Calculated properties

formula  symmetry  system  functional  remark  result
amorphous HfO2 with 6.7×10¹⁴ OH/cm²  -  reaction HfCl4 → HfCl3* + Cl* at a full inhibitor layer of butylamine (bound by BuNH2 + OH* → C4H10N* + H2O; 4.2 per nm²), surface cell area 1.19 nm², p = 10 Pa  transition-state theory on optB88-vdW//r²SCAN+rVV10  not checked against measurements; from a constrained structure, not a true saddle; one patch of a glass that a learned potential made; other bonds change too; the product can fall back, so it assumes a further step that takes 1 s; with estimated vibrations  log10 of the net rate per site in s⁻¹, ignoring competing reactions (150 °C) 4.2; log10 of the net rate per site in s⁻¹, ignoring competing reactions (250 °C) 4.1; log10 of the net rate per site in s⁻¹, ignoring competing reactions (350 °C) 2.7
the reaction IrF6* + Zn* → IrF5* + ZnF* on Ir(111)  -  -  r²SCAN+rVV10//rev-vdW-DF2  this method puts whole depositions too far uphill  reaction energy (each species adsorbed separately) -1.61 eV
gaseous carbon dioxide (CO2)  -  C atom (bonded to 2 O), free molecule  RPBE ΔSCF on r²SCAN+rVV10 geometries  -  core-level C 1s binding energy (from the vacuum level, calibrated to one measured line) 297.16 eV; core-level C 1s binding-energy shift (relative to C bonded to 4 H in gaseous CH4) 6.32 eV
Al adatom on Al/Cu-terminated D513 Cu2Al3(10-10)  -  most stable termination, unreconstructed  DFT-PBEsol  not checked against measurements; this ideal face wouldn't be stable in equilibrium  effective formation energy (against the bulk, stoichiometric crystal at 300 °C) -0.15 eV
Ge(110) with H termination away from the reaction site  -  reaction CH3* + H* → CH4(g) (recombinative desorption) at two bonded surface atoms (Ge-CH3 and Sn-H), 1.36 nm² surface cell  transition-state theory on HSE06-D3(BJ)//r²SCAN+rVV10 with a ωB97M-V cluster correction  r2SCAN+rVV10 missed its lab check on barriers; a higher saddle may lie on the way; the surface rearranged as it relaxed  log10 of the rate constant of crossing the barrier in s⁻¹ (300 °C) -7.5; log10 of the rate constant of crossing the barrier in s⁻¹ (400 °C) -4.4; log10 of the rate constant of crossing the barrier in s⁻¹ (500 °C) -2.0
alpha-quartz SiO2  P3221  Pt migration by the interstitial mechanism, path: the lowest for long-range travel along one line, charge 0  DFT-HSE06  not checked against measurements  migration barrier 0.44 eV
Σ51 (117)[1-10] symmetric tilt grain boundary in diamond-cubic C  -  -  DFT-r2SCAN  not checked against measurements; a lower structure may exist  grain boundary energy 3.636 J/m²; excess volume per area 0.28 Å
cubic gallium(III) phosphide  -  C atom occupying a Ga lattice site (CGa)  DD-RSH-CAM  this method missed its lab check on levels  zero phonon line (hole capture at charge 0) 1.23 eV; relaxation energy (hole capture at charge 0) 0.81 eV; mean phonon energy (hole capture at charge 0) 19 meV; lower bound on the Huang Rhys factor (hole capture at charge 0) 43.4; classical barrier to nonradiative capture (hole capture at charge 0) 0.06 eV
single Zr adatom on monolayer MoS2  -  -  rev-vdW-DF2  the same calculation in r2SCAN+rVV10 missed its lab check on metal adatoms; the adatom is metastable, as it's lower once it enters or rearranges the surface  adsorption energy from the free atom (negative if bound) -3.357 eV
a (001) superlattice of perovskite SrTiO3 and SrHfO3  -  1 and 1 cation planes in turn, stress-free, space group Pc, pseudocubic axes a ≤ b  DFT (LDA)  not checked against measurements; the cell is polar, so this may be a frozen ferroelectric's response; its symmetry isn't settled; omits the quantum motion that keeps real SrTiO3 non-polar  ionic polarization from formal charges 11.6 μC/cm²
Si(NH2)(OH)2-NHSiH3 + H3PO4 reaction in water (Si–N bond breaking, silicon nitride cluster model)  -  1 M etchant, 3 more waters treated explicitly, associative channel  r²SCAN-D4/SMD//B3LYP-D4  this method missed its lab check  Gibbs energy of the reactant complex relative to the separated reactants (25 °C) -23.5 kJ/mol; Gibbs energy of the first transition state relative to the separated reactants (Si-O forms, 25 °C) 0.7 kJ/mol; Gibbs energy of the first intermediate relative to the separated reactants (adduct, 25 °C) -41.3 kJ/mol; Gibbs energy of the second transition state relative to the separated reactants (H transfer, 25 °C) -21.5 kJ/mol; Gibbs energy of the second intermediate relative to the separated reactants (adduct, 25 °C) -42.9 kJ/mol; Gibbs energy of the third transition state relative to the separated reactants (Si-N breaks, 25 °C) -21.7 kJ/mol
otherwise H-saturated Si(110) surface  -  band of the Si-H stretch of SiH bonded to Ge and two Si (one mode per cell) at the reacting site after the step SiH4(g) → SiH3* + H* (at two bonded surface atoms (bare Ge and bare Ge)), cell area 1.3 nm²  DFT-PBEsol  the product may have lower forms  harmonic wavenumber 2084 cm-1
neutral V atom interacting with a neutral Ir atom in vacuum  -  ΔE = E_pair − ΣE_atom, lowest electronic state identified  scalar-relativistic LDA  not checked against measurements  interaction energy (0.7 Å apart) 683.2 eV; interaction energy (0.8 Å apart) 384.5 eV; interaction energy (0.9 Å apart) 221.3 eV
borophosphosilicate glass with three B and two P to 14 Si (modelled as Si28B6P4O75)  -  reaction B-O + H2 → B-H + H-O of one molecule with one B-O bond, lowest found in a search over such bonds  r²SCAN+rVV10  this method missed its lab check on reaction energies; the glass is a bond-switching model  reaction energy (from the free gas and the empty glass, negative if favourable) 0.38 eV
perovskite SrTiO3:Ca (1 Ca_Sr per 8 f.u.)  -  P1 crystal, free of mechanical stress  HSE06 on r²SCAN+rVV10 geometries  not checked against measurements  calculated band gap 3.55 eV
reaction MoO(acac)2* → MoO(acac)* + acac* on Mo(110)  -  acac: acetylacetonate  rev-vdW-DF2  this method puts whole depositions too far uphill  reaction energy (each species adsorbed separately) -0.81 eV
atomic chlorine adsorbed as a layer on Al/Co-terminated CoAl(110)  -  surface cell area 0.91 nm²  RPBE//rev-vdW-DF2  not checked against measurements; the surface itself rearranges  mean formation energy per adsorbate (11.0 per nm², against Cl2(g)) -1.23 eV
LuAlSi  Cmcm  r2SCAN structure, axes a < c < b  LAK + Boltzmann transport with a constant mean free path  not checked against measurements  transverse orbital magnetoresistance Δρ/ρ (averaged over three axes, with field times mean free path at 100 T nm) 1.1 %; transverse orbital magnetoresistance Δρ/ρ (averaged over three axes, with field times mean free path at 1000 T nm) 38 %; longitudinal orbital magnetoresistance Δρ/ρ (averaged over three axes, with field times mean free path at 100 T nm) 0.43 %; longitudinal orbital magnetoresistance Δρ/ρ (averaged over three axes, with field times mean free path at 1000 T nm) 15 %
clean Si(001)-(2×1) with a top layer of Ge  -  reaction SiH2Cl2(g) → SiHCl2* + H* (dissociative adsorption) at the two atoms of one dimer (bare Ge and bare Ge), 2.36 nm² surface cell  transition-state theory on r²SCAN+rVV10  this method missed its lab check on barriers  log10 of the rate of crossing the barrier in s⁻¹ (from the gas at 1 Torr, per free site, 400 °C) 0.3; log10 of the rate of crossing the barrier in s⁻¹ (from the gas at 1 Torr, per free site, 600 °C) 0.7; log10 of the rate of crossing the barrier in s⁻¹ (from the gas at 1 Torr, per free site, 800 °C) 0.9; log10 of the rate of crossing the barrier in s⁻¹ (from the gas at 1 Torr, per free site, 1000 °C) 1.1; log10 of the rate constant of crossing the barrier in s⁻¹ (from the adsorbed state, 400 °C) 7.9; log10 of the rate constant of crossing the barrier in s⁻¹ (from the adsorbed state, 600 °C) 8.9
CeO2  Fm-3m  fluorite-type structure, in shear on (001) along [110], other stresses relaxed  DFT-r2SCAN  -  strain normal to the plane (at 21% shear strain) 1.5 %
intermediate in the aqueous oxidation of the Si-Si bond of SiH(OH)2-SiH3 (a cluster model of silicon) by H2O2  -  3 further explicit waters, etchant at 1 mol/L, multistep oxidation; at this point: adduct  ωB97M-V/SMD//B3LYP-D4  -  Si-Si Wiberg bond order (bond to the leaving group) 0.90; intrinsic atomic orbital charge on the central Si 1.20 e; intrinsic atomic orbital charge on the leaving Si 0.32 e
polar orthorhombic HfO2 (space group Pca2_1) with 6.25% of the cations replaced by Nb and 3.12% of the anions replaced by N  -  unstressed, disorder represented by a single Hf30Nb2O62N2 quasirandom cell  DFT-HSE06  not checked against measurements  lattice constant a 5.247 Å; lattice constant b 5.024 Å; lattice constant c 5.058 Å
amorphous form of InGaZnO4  -  O atom (bonded to 2 In and 1 Ga; 2.85 Å from the defect) at interstitial H (charge -1; as H on metal; nearest metals In at 1.9 Å, In at 2.2 Å, Ga at 2.6 Å, Ga at 2.6 Å and Zn at 2.8 Å)  DFT-r2SCAN  such values missed their lab check; a learned potential made the glass; usually not the lowest form at this charge  quadrupole coupling C_Q of ¹⁷O 5.00 MHz; field-gradient asymmetry η 0.18
amorphous SiBCN with 8% H (modelled as Si28B24N54C8H10)  -  reaction Si-N + HF → Si-F + H-N of one molecule with one Si-N bond, at one 1.86 Å bond picked for a low transition state, with the attacked Si bonded to 3 N and 1 C, and the leaving N to 3 Si at angles of 107° and 119° to the bond, before the molecule comes  r²SCAN+rVV10  the glass is a bond-switching model  Bader charge of the attacked Si 2.89 e; Bader charge of the leaving N -2.25 e
amorphous Al2O3 with 7.2 OH per nm²  -  reaction Mo(cht)(CO)3 → Mo(cht)(CO)2* + CO (Mo(cht)(CO)3 = tricarbonyl(cycloheptatriene)molybdenum) at a full inhibitor layer of bis(dimethylamino)dimethylsilane (bound by SiMe2(NMe2)2 + H* → SiC4H12N* + C2H7N; 1.8 per nm²), 1.11 nm² cell, gas at 10 Pa  transition-state theory on HSE06-D3(BJ)//r²SCAN+rVV10  not checked against measurements; from a constrained structure, not a true saddle; one patch of a glass that a learned potential made; the constraint may raise the top; the slab has a lower form; with estimated vibrations  log10 of the net rate per site in s⁻¹, ignoring competing reactions (150 °C) -23.9; log10 of the net rate per site in s⁻¹, ignoring competing reactions (250 °C) -19.8; log10 of the net rate per site in s⁻¹, ignoring competing reactions (350 °C) -17.0
Al-rich antiphase boundary on (1 0 0) with displacement vector 1/2[1 -1 0] in L12 Al3Lu  -  -  RPBE  not checked against measurements  antiphase boundary energy (at the chemical potential of elemental Al) 0.315 J/m²
gaseous phosphoryl chloride (POCl3)  -  O atom (bonded to P), free molecule  r²SCAN+rVV10  -  bond length O-P 1.45 Å
gaseous Ni(CO)2(CNMe)  -  name: dicarbonyl(methyl isocyanide)nickel  ωB97X-D3(BJ)  -  Hirshfeld charge on the Ni atom -0.04 e; Hirshfeld charge on each carbonyl ligand -0.05 e; Hirshfeld charge on the methyl isocyanide ligand 0.14 e
the reaction CH3CCHCCH2* → CH2CCHCCH2* + H* on Al-terminated θ-CuAl2(001)  -  -  harmonic transition-state theory on RPBE//rev-vdW-DF2  -  log10 of the forward rate constant in s⁻¹ (200 °C) 1.4; log10 of the forward rate constant in s⁻¹ (300 °C) 3.3; log10 of the forward rate constant in s⁻¹ (400 °C) 4.7; log10 of the backward rate constant in s⁻¹ (300 °C, per site at unit coverages) 8.9
CH3CHC* → CH2CHC* + H* step on the Si-terminated IrSi(011) slab (axes b < a < c)  -  -  rev-vdW-DF2  this method missed its lab check  activation barrier from the adsorbed reactant 1.00 eV
intermediate in the aqueous cleavage of the Al-F bond of [AlF(H2O)4-F]⁺ by F⁻  -  3 further explicit waters, etchant at 1 mol/L, a path on which the metal first binds the new group; at this point: with the bond whole and a new group other than water on the metal  B3LYP-D4/C-PCM  -  Al-F distance (bond to the leaving group) 1.768 Å
layered hexagonal (held flat) AlN with B on 4.17% of the cation sites  -  clamped to the wurtzite phase's (0001) plane at -2% biaxial strain, one quasi-random Al46B2N48 cell  r²SCAN+rVV10  not checked against measurements  energy relative to the wurtzite film 576.2 meV per formula unit